We ran r²SCAN+U on Ba3CeU2O9 (P3m1) and found that its shortest U–O distance is 2.13 Å, its shortest Ce–O distance is 2.29 Å and its shortest Ba–O distance is 2.80 Å. When Y₅Tc₂O₁₂ (yttrium technetium oxide) (C2/m, no. 12) is calculated with r2SCAN, the shortest Tc–O distance is 1.94 Å and the shortest Y–O distance is 2.22 Å. When ordered Na₁.₅Li₀.₅BeF₄ (P2₁/c, no. 14) is calculated with r2SCAN, the shortest Be–F distance is 1.53 Å, the shortest Li–F distance is 1.85 Å and the shortest Na–F distance is 2.24 Å. When La2NiHfS5 (Cmc21) is calculated with r2SCAN, the shortest Ni–S distance is 2.21 Å, the shortest Hf–S distance is 2.43 Å and the shortest La–S distance is 2.84 Å.